Calculated properties

crystal & functional & remark & result \\
\hline
hcp lutetium(0001)/CaCu5-type ThIr$_{5}$(0001) junction & r2SCAN+rVV10 & - & work of separation (WoS) 5.98 J/m^2; smallest cross-interface atomic separation 2.60 Å; contact potential difference Φ(film) − Φ(substrate) -1.79 eV \\
hexagonal zirconium(0001)/cation-ordered rock-salt lithium orthoniobate (110) junction & r2SCAN+rVV10 & this method failed a lab check: work of separation & work of separation (WoS) 1.70 J/m^2 \\
Bi(0001) on MoN(10−11) (δ-MoN structure) & r2SCAN+rVV10 & - & interfacial cleavage energy 1.25 J/m^2; wetting angle 0 degrees; interface distance d$_{int}$ 2.39 Å \\
palladium silicide–Cd$_{2}$SeTe(110) interface & r²SCAN & - & interfacial energy 0.85 J/m^2 \\
Fe$_{2}$CuGe$_{2}$–α-Ga$_{2}$O$_{3}$(0001) interface & r2SCAN with HSE06 band edges & this method failed its lab check & n-type Schottky barrier height 1.55 eV; p-type Schottky barrier height 3.07 eV \\
MgS$_{1-x}$Se$_{x}$ (x = 0.9375)/indium phosphide heterojunction on InP(110) & HSE06 with spin–orbit coupling & - & valence band lineup (first layer measured from the second layer) -1.414 eV; calculated E$_{g}$(first layer) 3.556 eV; calculated E$_{g}$(second layer) 1.384 eV \\
ZrPt3 on AlP(001) & r2SCAN with HSE06 band edges & this method failed its lab check & n-type Schottky barrier height 0.83 eV; p-type Schottky barrier height 1.43 eV \\
Nb$_{4}$N$_{5}$–aluminum nitride (10$\bar{1}$0) interface & r2SCAN with HSE06 band edges & this method failed its lab check & n-type Schottky barrier height 2.62 eV; p-type Schottky barrier height 2.99 eV \\
cubic calcium oxide (100) covered by cubic scandium trialuminide (110) & r2SCAN+rVV10 with HSE06 band edges & this method failed a lab check: a barrier's change between two metals on one substrate & n-type Schottky barrier height 1.40 eV; p-type Schottky barrier height 3.91 eV \\
PdPb$_{2}$–AlGaAs$_{2}$(001) interface & r2SCAN with HSE06 band edges & this method failed its lab check & n-type Schottky barrier height 1.09 eV; p-type Schottky barrier height 0.65 eV \\
zirconia with an Al$_{3}$Pt metal gate & r2SCAN with HSE06 band edges & a learned potential made the glass; doubtful & p-type Schottky barrier height 4.261 eV \\
LaPd$_{3}$–beryllium telluride (110) interface & r²SCAN & - & interfacial energy -0.13 J/m^2 \\
hexagonal boron nitride (0001)/hexagonal cadmium selenide (0001)A junction & r2SCAN+rVV10 & - & work of separation (WoS) 0.35 J/m^2; smallest cross-interface atomic separation 3.21 Å; dipole potential step across the interface -0.63 eV \\
Ir3Pt on amorphous HfO2 & r2SCAN with HSE06 band edges & a learned potential made the glass; doubtful & p-type Schottky barrier height 2.966 eV \\
Er$_{3}$Si$_{5}$–silicon(110) interface & r²SCAN & - & interfacial energy 0.60 J/m^2 \\
orthorhombic BaSiN$_{2}$(010)/cubic barium fluoride (110) heterointerface & r2SCAN+rVV10 with HSE06 band edges & - & valence band lineup (film measured from the substrate) 5.83 eV; conduction band lineup (film measured from the substrate) 1.13 eV \\
Zn0.75Cd0.25Te/CdS0.3125Se0.6875 on GaSb(001) & HSE06 with spin–orbit coupling & - & conduction band lineup (second layer measured from the first layer) -1.124 eV; valence band lineup (first layer measured from the second layer) 0.906 eV; calculated E$_{g}$(first layer) 1.725 eV; calculated E$_{g}$(second layer) 1.507 eV \\
Cr(110) on YF3(111) (β-YF3 structure) & r2SCAN+rVV10 & - & interface distance d$_{int}$ 1.89 Å \\
fcc gold(111)/ferroelectric orthorhombic zirconia(210) junction & r2SCAN+rVV10 & - & smallest cross-interface atomic separation 2.23 Å; dipole potential step across the interface 0.59 eV \\
orthorhombic palladium tetrafluoride (110)/hexagonal InGaO$_{3}$(0001) junction & r2SCAN+rVV10 & - & work of separation (WoS) 1.70 J/m^2; smallest cross-interface atomic separation 1.90 Å; dipole potential step across the interface 1.69 eV \\
hexagonal actinium bromide (11$\bar{2}$0)/tetragonal Ca$_{4}$As$_{2}$O(001) heterointerface & r2SCAN+rVV10 with HSE06 band edges & - & valence band lineup (film measured from the substrate) -3.28 eV; conduction band lineup (film measured from the substrate) -0.21 eV \\
dihafnium silicide–silicon(001) interface, with interfacial B & r²SCAN & - & interfacial energy 1.14 J/m^2 \\
orthorhombic titanium digermanide (010)/rock-salt neodymium nitride (100) junction & r2SCAN+rVV10 & this method failed a lab check: work of separation & work of separation (WoS) 1.21 J/m^2 \\
TaPd$_{3}$–germanium(001) interface & r²SCAN & - & interfacial energy 0.34 J/m^2 \\